Relaxed structures from a DFT study of interstitial Li at the Lomer edge dislocation in Ge (Fd-3m)

They can include metastable forms and reference structures, such as a clean host or a free molecule. Learned potentials proposed many of the starting structures, and made any amorphous part.

The defect in the dipole's cell (Ge560Li, charge +1), relaxed in r2SCAN:
561
Lattice="19.962 -20.1924 -2.0262 19.9653 20.1924 1.9898 0 0 16.0607" pbc="T T T"
Ge 20.047 -18.036 -0.018
Ge 22.152 -16.591 -0.021
Ge 18.171 -16.549 -0.018
Ge 20.487 -12.272 -0.019
Ge 24.498 -12.271 -0.024
Ge 16.586 -12.211 -0.015
Ge 12.659 -12.086 -0.013
Ge 10.651 -10.755 -0.013
Ge 14.663 -10.763 -0.014
Ge 18.558 -10.793 -0.016
Ge 22.496 -10.821 -0.022
Ge 26.567 -10.848 -0.026
Ge 8.647 -6.772 -0.009
Ge 12.641 -6.771 -0.012
Ge 16.516 -6.609 -0.014
Ge 20.391 -6.492 -0.02
Ge 24.424 -6.452 -0.024
Ge 28.557 -6.308 -0.027
Ge 32.661 -6.308 -0.031
Ge 10.644 -5.474 -0.01
Ge 6.783 -5.265 -0.008
Ge 14.506 -5.264 -0.012
Ge 18.352 -5.058 -0.018
Ge 22.332 -5.034 -0.02
Ge 26.398 -4.958 -0.026
Ge 34.817 -4.956 -0.032
Ge 30.608 -4.777 -0.03
Ge 9.398 -1.311 -0.01
Ge 11.889 -1.311 -0.01
Ge 5.636 -0.822 -0.004
Ge 15.648 -0.822 -0.016
Ge 1.605 -0.747 -0.003
Ge 19.679 -0.749 -0.019
Ge 23.71 -0.704 -0.022
Ge 37.494 -0.692 -0.036
Ge 27.852 -0.567 -0.031
Ge 33.392 -0.553 -0.033
Ge 25.168 2.179 1.91
Ge 19.684 -19.444 1.989
Ge 22.333 -15.158 1.987
Ge 18.356 -15.133 1.99
Ge 20.393 -13.699 1.988
Ge 24.423 -13.738 1.983
Ge 16.52 -13.581 1.993
Ge 10.646 -9.424 1.998
Ge 14.661 -9.424 1.994
Ge 18.557 -9.399 1.992
Ge 22.497 -9.369 1.985
Ge 26.568 -9.344 1.982
Ge 30.608 -9.335 1.979
Ge 8.632 -8.101 1.999
Ge 12.658 -8.1 1.996
Ge 16.586 -7.979 1.993
Ge 20.486 -7.919 1.989
Ge 24.498 -7.92 1.983
Ge 28.581 -7.827 1.98
Ge 10.644 -4.173 1.998
Ge 6.87 -3.904 1.999
Ge 14.418 -3.904 1.995
Ge 18.167 -3.641 1.989
Ge 22.15 -3.6 1.988
Ge 26.267 -3.496 1.982
Ge 34.952 -3.494 1.976
Ge 30.615 -3.243 1.978
Ge 8.872 -2.599 1.998
Ge 12.416 -2.599 1.997
Ge 5.192 -2.22 2.003
Ge 16.095 -2.218 1.992
Ge 20.044 -2.156 1.988
Ge 24.068 -2.114 1.989
Ge 37.149 -2.11 1.972
Ge 28.243 -1.979 1.982
Ge 32.981 -1.968 1.975
Ge 8.273 1.971 2.001
Ge 13.012 1.971 1.994
Ge 4.105 2.112 2.005
Ge 17.178 2.111 1.989
Ge 21.188 2.147 1.986
Ge 36.064 2.221 1.973
Ge 28.846 2.594 1.981
Ge 32.385 2.601 1.978
Ge 10.641 3.239 1.997
Ge 6.302 3.496 2.001
Ge 14.981 3.496 1.994
Ge 19.09 3.602 1.985
Ge 23.054 3.642 1.957
Ge 26.849 3.906 1.965
Ge 34.386 3.907 1.977
Ge 30.611 4.175 1.975
Ge 8.619 7.827 1.999
Ge 12.669 7.827 1.996
Ge 16.75 7.922 1.991
Ge 20.761 7.934 1.974
Ge 24.667 7.983 1.976
Ge 28.601 8.119 1.966
Ge 10.643 9.335 1.997
Ge 14.68 9.346 1.994
Ge 18.746 9.377 1.99
Ge 22.695 9.404 1.987
Ge 26.59 9.43 1.984
Ge 24.737 13.585 1.983
Ge 16.829 13.741 1.992
Ge 20.861 13.702 1.988
Ge 22.899 15.135 1.987
Ge 18.919 15.16 1.99
Ge 20.047 -18.036 3.997
Ge 22.152 -16.591 3.994
Ge 18.171 -16.549 3.997
Ge 20.487 -12.271 3.996
Ge 24.498 -12.271 3.991
Ge 16.586 -12.211 4.001
Ge 12.66 -12.085 4.005
Ge 10.651 -10.756 4.008
Ge 14.663 -10.763 4.002
Ge 18.558 -10.793 3.999
Ge 22.496 -10.821 3.993
Ge 26.567 -10.848 3.989
Ge 8.647 -6.772 4.007
Ge 12.642 -6.77 4.004
Ge 16.517 -6.608 4.001
Ge 20.39 -6.492 3.996
Ge 24.424 -6.453 3.991
Ge 28.557 -6.308 3.988
Ge 32.661 -6.308 3.985
Ge 10.644 -5.473 4.005
Ge 6.783 -5.264 4.007
Ge 14.506 -5.264 4.003
Ge 18.352 -5.057 3.998
Ge 22.332 -5.035 3.995
Ge 26.397 -4.958 3.99
Ge 34.817 -4.955 3.983
Ge 30.607 -4.777 3.987
Ge 9.398 -1.312 4.005
Ge 11.889 -1.311 4.005
Ge 5.636 -0.822 4.011
Ge 15.648 -0.822 3.999
Ge 19.675 -0.751 3.997
Ge 1.605 -0.747 4.013
Ge 23.713 -0.695 3.995
Ge 37.494 -0.692 3.979
Ge 27.843 -0.562 3.99
Ge 33.393 -0.554 3.983
Ge 7.865 0.555 4.008
Ge 13.421 0.556 4.001
Ge 3.761 0.694 4.012
Ge 17.522 0.696 3.997
Ge 21.558 0.744 3.994
Ge 25.604 0.803 3.99
Ge 35.62 0.825 3.981
Ge 29.371 1.307 3.987
Ge 31.863 1.315 3.987
Li 24.936 3.621 3.997
Ge 10.642 4.775 4.005
Ge 6.434 4.958 4.008
Ge 14.848 4.957 4.002
Ge 18.898 5.027 3.997
Ge 22.831 5.1 3.993
Ge 26.812 5.319 3.991
Ge 34.476 5.266 3.985
Ge 30.629 5.468 3.987
Ge 8.591 6.308 4.006
Ge 12.691 6.308 4.004
Ge 16.815 6.457 4.001
Ge 20.802 6.53 3.997
Ge 24.733 6.615 3.99
Ge 28.669 6.817 3.989
Ge 32.617 6.779 3.985
Ge 14.684 10.849 4.002
Ge 18.754 10.827 3.999
Ge 22.695 10.799 3.993
Ge 26.593 10.77 3.991
Ge 24.668 12.216 3.991
Ge 16.751 12.275 4.001
Ge 20.764 12.275 3.996
Ge 12.67 12.366 4.004
Ge 19.102 16.593 3.998
Ge 23.084 16.552 3.995
Ge 21.206 18.038 3.995
Ge 19.684 -19.444 6.005
Ge 22.333 -15.158 6.002
Ge 18.354 -15.132 6.005
Ge 20.392 -13.699 6.003
Ge 24.423 -13.738 5.998
Ge 16.518 -13.581 6.009
Ge 10.647 -9.422 6.016
Ge 14.661 -9.423 6.01
Ge 18.557 -9.399 6.007
Ge 22.497 -9.369 6
Ge 26.568 -9.343 5.997
Ge 30.608 -9.335 5.994
Ge 8.632 -8.102 6.015
Ge 12.659 -8.099 6.012
Ge 16.586 -7.979 6.009
Ge 20.486 -7.919 6.004
Ge 24.498 -7.92 5.999
Ge 28.581 -7.827 5.996
Ge 10.645 -4.173 6.013
Ge 6.871 -3.904 6.015
Ge 14.419 -3.903 6.011
Ge 18.168 -3.641 6.006
Ge 22.151 -3.6 6.001
Ge 26.268 -3.496 5.998
Ge 34.952 -3.494 5.991
Ge 30.615 -3.242 5.995
Ge 8.872 -2.598 6.013
Ge 12.417 -2.599 6.012
Ge 5.192 -2.22 6.018
Ge 16.095 -2.217 6.007
Ge 20.045 -2.156 6.006
Ge 24.069 -2.114 6
Ge 37.149 -2.11 5.987
Ge 28.244 -1.979 5.998
Ge 32.981 -1.968 5.991
Ge 8.273 1.97 6.016
Ge 13.013 1.97 6.009
Ge 4.105 2.112 6.02
Ge 17.178 2.111 6.006
Ge 21.188 2.148 6.003
Ge 36.063 2.221 5.989
Ge 28.846 2.593 5.993
Ge 32.384 2.602 5.996
Ge 10.641 3.239 6.013
Ge 6.302 3.496 6.016
Ge 14.981 3.496 6.01
Ge 19.09 3.603 6.01
Ge 23.054 3.642 6.03
Ge 26.849 3.905 6.015
Ge 34.386 3.907 5.993
Ge 30.611 4.175 5.998
Ge 8.619 7.827 6.014
Ge 12.669 7.827 6.011
Ge 16.75 7.922 6.01
Ge 20.76 7.935 6.018
Ge 24.667 7.982 6.005
Ge 28.6 8.119 6.012
Ge 10.643 9.336 6.013
Ge 14.68 9.346 6.01
Ge 18.746 9.378 6.009
Ge 22.695 9.404 5.999
Ge 26.59 9.431 5.997
Ge 24.737 13.585 5.999
Ge 16.829 13.741 6.009
Ge 20.861 13.702 6.005
Ge 22.899 15.135 6.002
Ge 18.919 15.16 6.005
Ge 25.166 2.176 6.074
Ge 20.047 -18.036 8.012
Ge 22.151 -16.591 8.009
Ge 18.17 -16.549 8.012
Ge 20.487 -12.271 8.011
Ge 24.498 -12.271 8.006
Ge 16.585 -12.211 8.016
Ge 12.658 -12.085 8.019
Ge 10.646 -10.761 8.021
Ge 14.661 -10.763 8.017
Ge 18.557 -10.793 8.014
Ge 22.496 -10.821 8.008
Ge 26.567 -10.848 8.005
Ge 8.648 -6.771 8.022
Ge 12.642 -6.77 8.019
Ge 16.517 -6.609 8.017
Ge 20.391 -6.492 8.011
Ge 24.424 -6.452 8.006
Ge 28.558 -6.308 8.003
Ge 32.661 -6.308 8.001
Ge 10.644 -5.473 8.02
Ge 6.783 -5.265 8.022
Ge 14.506 -5.264 8.018
Ge 18.353 -5.058 8.014
Ge 22.332 -5.034 8.009
Ge 26.398 -4.958 8.006
Ge 34.817 -4.955 7.999
Ge 30.608 -4.777 8.003
Ge 9.398 -1.311 8.021
Ge 11.89 -1.311 8.02
Ge 5.636 -0.823 8.026
Ge 15.649 -0.822 8.015
Ge 1.605 -0.747 8.028
Ge 19.68 -0.749 8.013
Ge 23.712 -0.705 8.011
Ge 37.494 -0.692 7.995
Ge 27.854 -0.567 8.01
Ge 33.392 -0.553 7.999
Ge 7.864 0.555 8.024
Ge 13.422 0.556 8.017
Ge 3.76 0.694 8.027
Ge 17.524 0.695 8.014
Ge 21.562 0.748 8.015
Ge 35.619 0.825 7.996
Ge 29.368 1.314 8.008
Ge 31.86 1.314 8.003
Ge 10.643 4.775 8.02
Ge 6.434 4.958 8.024
Ge 14.852 4.958 8.018
Ge 18.913 5.037 8.016
Ge 22.895 5.071 8.025
Ge 26.746 5.277 8.015
Ge 34.472 5.268 8
Ge 30.614 5.477 8.005
Ge 8.591 6.308 8.022
Ge 12.693 6.308 8.019
Ge 16.822 6.456 8.017
Ge 20.851 6.496 8.017
Ge 24.734 6.615 8.012
Ge 28.617 6.775 8.009
Ge 32.609 6.776 8.001
Ge 18.753 10.827 8.017
Ge 22.696 10.797 8.009
Ge 26.592 10.769 8.007
Ge 14.684 10.85 8.018
Ge 24.668 12.215 8.007
Ge 16.75 12.276 8.017
Ge 20.764 12.274 8.011
Ge 12.67 12.366 8.02
Ge 19.102 16.593 8.013
Ge 23.084 16.552 8.01
Ge 21.206 18.038 8.01
Ge 25.613 0.779 8.065
Ge 19.684 -19.444 10.02
Ge 22.332 -15.157 10.017
Ge 18.354 -15.132 10.02
Ge 20.392 -13.699 10.018
Ge 24.422 -13.738 10.014
Ge 16.517 -13.581 10.024
Ge 10.645 -9.425 10.028
Ge 14.661 -9.424 10.024
Ge 18.557 -9.399 10.022
Ge 22.496 -9.369 10.016
Ge 26.568 -9.343 10.012
Ge 30.608 -9.335 10.009
Ge 8.633 -8.101 10.029
Ge 12.657 -8.101 10.026
Ge 16.586 -7.98 10.024
Ge 20.485 -7.92 10.019
Ge 24.498 -7.92 10.014
Ge 28.581 -7.827 10.011
Ge 10.645 -4.172 10.028
Ge 6.871 -3.904 10.03
Ge 14.419 -3.904 10.026
Ge 18.169 -3.641 10.02
Ge 22.149 -3.603 10.018
Ge 26.27 -3.496 10.013
Ge 34.952 -3.494 10.006
Ge 30.616 -3.243 10.011
Ge 8.872 -2.598 10.028
Ge 12.417 -2.599 10.028
Ge 5.192 -2.22 10.033
Ge 16.096 -2.218 10.023
Ge 20.046 -2.156 10.02
Ge 24.067 -2.118 10.021
Ge 37.149 -2.11 10.002
Ge 28.248 -1.98 10.019
Ge 32.981 -1.969 10.007
Ge 8.273 1.97 10.031
Ge 13.013 1.971 10.024
Ge 4.104 2.111 10.035
Ge 17.181 2.112 10.021
Ge 21.2 2.156 10.021
Ge 25.157 2.226 10.03
Ge 36.063 2.222 10.004
Ge 28.84 2.603 10.014
Ge 32.384 2.601 10.01
Ge 10.642 3.239 10.028
Ge 6.302 3.496 10.031
Ge 14.983 3.496 10.025
Ge 19.095 3.601 10.023
Ge 23.077 3.639 10.021
Ge 26.838 3.905 10.015
Ge 34.386 3.907 10.008
Ge 30.612 4.176 10.012
Ge 8.619 7.827 10.029
Ge 12.67 7.827 10.027
Ge 16.752 7.923 10.024
Ge 20.764 7.925 10.022
Ge 24.668 7.987 10.019
Ge 28.599 8.108 10.014
Ge 10.643 9.335 10.028
Ge 14.681 9.345 10.026
Ge 18.751 9.373 10.023
Ge 22.693 9.402 10.016
Ge 26.594 9.429 10.014
Ge 24.737 13.585 10.014
Ge 16.829 13.742 10.024
Ge 20.86 13.702 10.019
Ge 22.899 15.134 10.017
Ge 18.919 15.16 10.02
Ge 20.047 -18.036 12.027
Ge 22.152 -16.591 12.024
Ge 18.171 -16.549 12.027
Ge 20.486 -12.271 12.027
Ge 24.498 -12.271 12.022
Ge 16.585 -12.211 12.031
Ge 12.658 -12.085 12.033
Ge 10.646 -10.762 12.034
Ge 14.661 -10.764 12.031
Ge 18.557 -10.793 12.029
Ge 22.496 -10.821 12.023
Ge 26.567 -10.848 12.02
Ge 8.648 -6.771 12.037
Ge 12.642 -6.77 12.033
Ge 16.517 -6.609 12.031
Ge 20.39 -6.494 12.026
Ge 24.424 -6.453 12.021
Ge 28.558 -6.308 12.018
Ge 32.662 -6.309 12.015
Ge 10.644 -5.473 12.035
Ge 6.783 -5.265 12.037
Ge 14.506 -5.264 12.033
Ge 18.353 -5.058 12.028
Ge 22.331 -5.037 12.025
Ge 26.398 -4.96 12.02
Ge 34.817 -4.956 12.013
Ge 30.61 -4.779 12.016
Ge 9.398 -1.311 12.036
Ge 11.89 -1.311 12.035
Ge 5.636 -0.823 12.041
Ge 15.65 -0.822 12.03
Ge 1.605 -0.747 12.043
Ge 19.682 -0.749 12.027
Ge 23.723 -0.694 12.025
Ge 37.494 -0.692 12.01
Ge 27.837 -0.557 12.02
Ge 33.392 -0.553 12.013
Ge 7.865 0.554 12.039
Ge 13.422 0.556 12.032
Ge 3.76 0.694 12.043
Ge 17.526 0.694 12.028
Ge 21.566 0.745 12.025
Ge 25.605 0.815 12.024
Ge 35.62 0.825 12.011
Ge 29.367 1.311 12.018
Ge 31.859 1.313 12.017
Ge 10.644 4.775 12.036
Ge 6.434 4.958 12.039
Ge 14.853 4.958 12.032
Ge 18.917 5.037 12.028
Ge 22.898 5.062 12.024
Ge 26.749 5.272 12.02
Ge 34.472 5.268 12.015
Ge 30.612 5.479 12.018
Ge 8.591 6.308 12.037
Ge 12.694 6.308 12.034
Ge 16.824 6.455 12.031
Ge 20.857 6.494 12.027
Ge 24.735 6.61 12.021
Ge 28.615 6.775 12.02
Ge 32.609 6.776 12.015
Ge 14.684 10.85 12.033
Ge 18.754 10.826 12.029
Ge 22.694 10.798 12.023
Ge 26.595 10.77 12.021
Ge 24.668 12.214 12.022
Ge 16.751 12.275 12.031
Ge 20.764 12.275 12.026
Ge 12.671 12.366 12.034
Ge 19.102 16.593 12.028
Ge 23.084 16.552 12.025
Ge 21.206 18.038 12.025
Ge 19.684 -19.444 14.035
Ge 22.333 -15.157 14.032
Ge 18.354 -15.132 14.036
Ge 20.392 -13.699 14.033
Ge 24.423 -13.738 14.029
Ge 16.518 -13.581 14.039
Ge 10.646 -9.422 14.039
Ge 14.661 -9.424 14.039
Ge 18.557 -9.399 14.037
Ge 22.496 -9.369 14.031
Ge 26.568 -9.343 14.027
Ge 30.608 -9.335 14.024
Ge 8.632 -8.102 14.044
Ge 12.658 -8.1 14.04
Ge 16.586 -7.979 14.038
Ge 20.485 -7.92 14.034
Ge 24.498 -7.92 14.029
Ge 28.581 -7.827 14.026
Ge 10.645 -4.173 14.043
Ge 6.871 -3.904 14.045
Ge 14.419 -3.904 14.041
Ge 18.168 -3.641 14.035
Ge 22.149 -3.603 14.031
Ge 26.269 -3.496 14.027
Ge 34.952 -3.494 14.021
Ge 30.616 -3.243 14.022
Ge 8.872 -2.598 14.043
Ge 12.417 -2.599 14.043
Ge 5.192 -2.22 14.049
Ge 16.095 -2.219 14.037
Ge 20.045 -2.156 14.035
Ge 24.067 -2.117 14.029
Ge 37.149 -2.11 14.017
Ge 28.247 -1.98 14.021
Ge 32.982 -1.969 14.02
Ge 8.273 1.97 14.046
Ge 13.013 1.971 14.039
Ge 17.181 2.112 14.035
Ge 21.199 2.156 14.03
Ge 25.157 2.226 14.016
Ge 36.063 2.222 14.019
Ge 28.84 2.602 14.023
Ge 32.384 2.601 14.024
Ge 10.642 3.239 14.043
Ge 6.302 3.496 14.046
Ge 14.982 3.496 14.039
Ge 19.095 3.601 14.034
Ge 23.077 3.639 14.027
Ge 26.838 3.905 14.024
Ge 34.386 3.907 14.023
Ge 30.612 4.176 14.023
Ge 8.619 7.827 14.044
Ge 12.67 7.827 14.041
Ge 16.751 7.923 14.038
Ge 20.763 7.925 14.03
Ge 24.668 7.987 14.024
Ge 28.598 8.108 14.025
Ge 10.644 9.335 14.043
Ge 14.681 9.345 14.04
Ge 18.751 9.373 14.036
Ge 22.693 9.402 14.03
Ge 26.594 9.429 14.027
Ge 24.737 13.585 14.028
Ge 16.829 13.741 14.038
Ge 20.861 13.702 14.034
Ge 22.899 15.134 14.032
Ge 18.919 15.16 14.035
Ge 4.105 2.112 14.05
Ge 13.421 0.556 16.047
Ge 17.523 0.695 16.042
Ge 21.561 0.747 16.035
Ge 25.612 0.78 15.982
Ge 35.619 0.825 16.026
Ge 29.367 1.313 16.028
Ge 31.859 1.314 16.031
Ge 14.852 4.958 16.047
Ge 18.913 5.037 16.039
Ge 22.895 5.072 16.022
Ge 26.746 5.276 16.024
Ge 34.472 5.267 16.03
Ge 30.614 5.477 16.03
Ge 12.693 6.308 16.049
Ge 16.822 6.455 16.044
Ge 20.851 6.496 16.036
Ge 24.735 6.615 16.03
Ge 28.617 6.774 16.03
Ge 32.609 6.776 16.03
Ge 14.684 10.849 16.047
Ge 18.753 10.827 16.042
Ge 22.696 10.797 16.037
Ge 26.593 10.768 16.035
Ge 24.668 12.214 16.037
Ge 16.751 12.275 16.045
Ge 20.764 12.274 16.041
Ge 12.67 12.366 16.049
Ge 19.102 16.593 16.043
Ge 23.084 16.552 16.04
Ge 21.206 18.038 16.04
Ge 7.865 0.555 16.054
Ge 3.76 0.694 16.058
Ge 10.643 4.775 16.05
Ge 6.434 4.958 16.054
Ge 8.591 6.308 16.052
